{"formula": "BiRe2O6", "sg": "C2/c, #15", "xc": "GGA-PBE", "mean atomic volume [A^3/atom]": 12.5}